First-principles data

We ran RPBE with the computational hydrogen electrode on Pd3Rh/Ir/Ru(0001) under +2% strain and found that its ORR overpotential is 1.02 V and its hydrogen evolution overpotential is 0.13 V.

When −2% strained Rh/Ir(111) is calculated with RPBE with the computational hydrogen electrode, the ORR overpotential is 1.10 V.